Computed values

At the HSE06+D3(BJ) level, TaSnS3Te (P3m1) shows a frequency of the lowest Γ-point optical mode (negative values denote imaginary frequencies) of 16.86 cm^-1. At the LC-ωPBE level, anhydrite (CaSO4) (Cmcm) (+1.6% uniaxial strain along [100]) shows a calculated E_gap of 13.84 eV. According to HSE06, RbLiBr2 (R-3m) has a calculated E_gap of 5.29 eV. According to PET-MAD-S 1.6 (machine-learned potential), Cu2ZnSnO4 (C2/m) has a GH of 43.66 GPa, an aggregate Young's modulus Y (VRH) of 118.2 GPa, a polycrystalline Poisson's ratio ν (Hill average) of 0.353, a polycrystalline longitudinal sound velocity of 5.546 km s⁻¹, a vt (polycrystal) of 2.643 km s⁻¹ and a θD from elastic constants of 381.8 K. At the r2SCAN+D3(BJ)-ATM level, LaYLuF3Br6 (Cm) shows a static k value of 7.2. According to SCAN, MoSi (P213) has a formation energy per atom of -0.30 eV atom⁻¹. According to WC, KAg2PTe4 (I-42m) has a calculated E_gap of 0.00 eV. At the GAM level, Cu6BSn2 (Fm-3m) shows a frequency of the lowest Γ-point optical mode (negative values denote imaginary frequencies) of 54.55 cm^-1. According to r2SCAN+D3(BJ), SiGeS2Se2 (Imma) has an average distance from Ge to its 4 nearest neighbors of 2.297 angstrom. According to LDA, HgMg3TeSe3 (Amm2) has a formation energy per atom of -0.89 eV atom⁻¹. According to optPBE-vdW, MgZr2Al (P4/mmm) has a frequency of the lowest Γ-point optical mode (negative values denote imaginary frequencies) of 153.4 cm^-1. At the r²SCAN level, Ga2AlAs3 (Cmc2_1) shows a static k value of 11.9. At the PET-OMat-S (machine-learned potential) level, MgHfAgZn (F-43m) shows a GH of 39.29 GPa, an aggregate Young's modulus Y (VRH) of 102.7 GPa, a C11 of 118.5 GPa, a C12 of 74.25 GPa, a C44 of 57.69 GPa and a polycrystalline Poisson's ratio ν (Hill average) of 0.308. According to MACE-MPA-0 (machine-learned potential), HfV4 (C2/m) (remark: doubtful: it relaxed to a cell whose proportions differ from the given one's by over 8%) has a K0 of 118 GPa. At the HSE06 level, Mg4SSe2Te (P-4m2) (+1.6% uniaxial strain along [110]) shows a calculated E_gap of 2.87 eV. At the GGA-PBEsol level, LiAgCaPbBr6 (R3) shows a K0 of 27 GPa.